ZrGeO4 (C2/m) / GGA-PBEsol / median of the optical transition energies 8.479 eV